DFT-PBEsol predicts that LuS2 (space group P21/c) has an average distance d_avg from Lu to the 9 nearest atoms of 2.803 Å.